{"formula": "TlBSe2S", "sg": "Cc", "xc": "r2SCAN+rVV10", "energy above the convex hull [meV per atom]": 0.0, "cohesive energy Ec [eV atom⁻¹]": 3.80, "mass density [g/cm³]": 5.88, "formation energy with SOC [eV atom⁻¹]": -0.345}